First-principles data

cubic Na2CaGe (Fm-3m); OFR2; ΔHf: -0.12 eV per atom
rhombohedral Ga4SbBi3 (R3m); PET-MAD-S 1.6 (machine-learned potential); ΔHf: -0.08 eV per atom
hexagonal HfMoSeTe3 (P-6m2); MS-PBEl (remark: doubtful: it includes the strain energy of another functional's geometry); ΔHf: -0.57 eV per atom
cubic TiTaW4 (F-43m); SOGGA; ΔHf: 0.05 eV per atom
RbKNaP (P63mc); PET-OMat-S (machine-learned potential); ΔHf: -0.25 eV per atom
tetragonal MgTaPtAu (I-4m2); PET-OMat-S (machine-learned potential); ΔHf: -0.50 eV per atom
orthorhombic Ag2HgGeS2Te2 (Ama2); PET-OMat-S (machine-learned potential); ΔHf: -0.14 eV per atom
tetragonal Sc3PdNi2 (P4/mmm); HSE06; ΔHf: -0.68 eV per atom